First-principles data

Q: What does r2SCAN+U+rVV10 give for the (101̄4) surface of ClCuO₂Ra₂ (R3̄m, No. 166)?
A: The surface energy is 0.48 J m⁻².

Task: estimate the r²SCAN result for the (0001) surface of ZnSn(BO3)2 (R-3) (remark: may be polar).
Answer: surface energy 2.23 J m⁻²

Q: What does r²SCAN give for the (210) surface of Cu₄InY (F4̄3m, No. 216)?
A: The surface energy is 1.63 J m⁻².

Task: estimate the r²SCAN result for the (110) surface of BIr₃Sc (Pm3̄m, No. 221).
Answer: surface energy 2.33 J m⁻²

Task: estimate the r²SCAN result for the (101̄4) surface of SeY₂ (R3̄m, No. 166).
Answer: surface energy 0.70 J m⁻²

Task: estimate the r²SCAN result for the (001) surface of Ba2(CN2)Cl2 (C2/m).
Answer: surface energy 0.22 J m⁻²

Q: What does r2SCAN+rVV10 give for the (110) surface of Bi₄LiNb₃O₁₄ (C2/c, No. 15)?
A: The surface energy is 0.94 J m⁻².

Task: estimate the r²SCAN result for the (101̄1) surface of CGa₂Ti₆ (P3̄m1, No. 164).
Answer: surface energy 2.08 J m⁻²

Q: What does r²SCAN give for the (100) surface of Mn₆RhRu (P4/mmm, No. 123)?
A: The surface energy is 1.99 J m⁻².

Task: estimate the r²SCAN result for the (411) surface of TaNb4Ge3 (I4/mcm).
Answer: surface energy 2.18 J m⁻²

Task: estimate the r²SCAN result for the (331) surface of Fe₂InTi (Fm3̄m, No. 225).
Answer: surface energy 1.60 J m⁻²

Task: estimate the r²SCAN result for the (130) surface of CuIn₂Sm (Cmcm, No. 63).
Answer: surface energy 0.93 J m⁻²